[r2SCAN+rVV10] Cd31CmPTe23S8 [No. 8]: V/N = 31.9 A^3/atom
[r2SCAN+rVV10] SnHf2BaS6 [No. 11]: magnetization M = 0.00 μB per atom
[r2SCAN+U] Ni8Cr2O11 [P-1]: highest magnetic moment on any atom = 2.47 μB, saturation magnetic polarisation Js = 0.00 T, lowest energy among non-FM spin configurations, referenced to FM = -63 meV per magnetic atom
[r2SCAN+D4] GaSiTe [No. 186]: shear modulus = 22 GPa, elastic modulus = 53 GPa
[DFT (r2SCAN)] Mg5Lu6Ge5O24 [No. 122], (101) facet (remark: may be polar): surface energy σ = 1.67 J/m²
[DFT (r2SCAN)] InPt4Nd [No. 216]: heat of formation = -0.88 eV per atom
[DFT (r2SCAN)] WNb4Si3 [No. 140]: calculated density = 8.50 g/cm3, energy above the convex hull of competing phases = -7 meV per atom, cohesive energy Ec = 6.60 eV per atom, density of states at the Fermi level = 0.64 per eV per atom
[r2SCAN+rVV10] Tb3SbSe3 [No. 214]: heat of formation = -1.94 eV per atom
[DFT (r2SCAN)] tetragonal Ba2YCu3O6 [P4/mmm]: calculated density = 6.13 g/cm3, energy above the convex hull of competing phases = -14 meV per atom, cohesive energy Ec = 5.21 eV per atom [experiment: density 6.19 g/cm³ (tetragonal oxygen-defect perovskite, single crystal, X-ray density from cell, single-crystal X-ray diffraction)]
[DFT-PBEsol] HfNb3Ge4Sb3Te [P4mm]: magnetization M = 0.00 μB per atom
[DFT (r2SCAN)] ThRu2B2 [Fddd]: magnetization M = 0.00 μB per atom
[r2SCAN+rVV10] ScSbSe3 [No. 70]: calculated band gap Eg = 0.64 eV
[r2SCAN, from the Fermi surface] α-Co2Si: ⟨ħω_p⟩ = 2.98 eV
[DFT (r2SCAN)] ZrCuNS [No. 166]: heat of formation = -1.27 eV per atom
[DFT (r2SCAN)] Ni3P2 [No. 139]: magnetization M = 0.00 μB per atom
[HSE06+D3] Bi2Te3 [No. 166]: heat of formation = -0.26 eV per atom [experiment: formation enthalpy -78.24 kJ/mol (298 K)]
[DFT (r2SCAN)] GaMn2O6 [No. 60]: highest magnetic moment on any atom = 2.38 μB, saturation magnetic polarisation Js = 0.70 T, lowest energy among non-FM spin configurations, referenced to FM = 11 meV per magnetic atom
[r2SCAN+U, at the ground state's structure] AlLaSrBaO5 [No. 46]: estimated energy separation from the Ce³⁺ 5d state to the conduction band minimum = 0.74 eV
[DFT-PBEsol] Fe2SmSi2 [No. 139] (remark: 4f levels left out): calculated band gap Eg = 0.00 eV
[DFT (r2SCAN)] IrNi3As4Se4 [No. 1]: calculated density = 7.93 g/cm3, energy above the convex hull of competing phases = 21 meV per atom, cohesive energy Ec = 3.93 eV per atom, density of states at the Fermi level = 0.33 per eV per atom
[r2SCAN+rVV10] Ti4In2C3 [P63/mmc]: heat of formation = -0.81 eV per atom
[DFT-PBEsol] Al2Cu7O10 [No. 12], (100) facet: surface energy σ = 0.58 J/m²
[r2SCAN+D3] OsBr3 [P63/mcm]: V/N = 26.6 A^3/atom
[r2SCAN+U] Y18FeMo5O36 [P-3]: bulk modulus B = 158 GPa
[DFT (r2SCAN)] Sr5Bi2O2 [P4/mmm]: heat of formation = -1.94 eV per atom
[DFT (r2SCAN)] In4Cd8Ag4TeSe15 [No. 6], (100) facet: surface energy σ = 0.34 J/m²
[DFT (r2SCAN)] BaTiO2(O2) [Pna21]: calculated band gap Eg = 3.71 eV
[DFT (r2SCAN)] CrPb15S32 [No. 79], (100) facet (remark: perhaps lowered by a distortion): surface energy σ = 0.42 J/m²
[RPBE] Ir2Os [No. 164], (0001) facet: RPBE adsorption energy of N = 0.39 eV, RPBE adsorption energy of O = 1.14 eV, ΔE_N* − ΔE_O* (RPBE) = -0.75 eV
[r2SCAN+U] ThNi15Y15ErO56 [No. 166] (remark: 4f moments left out): magnetization M = 0.00 μB per atom
[DFT (r2SCAN)] Hf2GeAs3 [No. 115], (111) facet: surface energy σ = 1.06 J/m²
[hybrid DFT (HSE06)] SnBa3Te4 [No. 160]: heat of formation = -1.60 eV per atom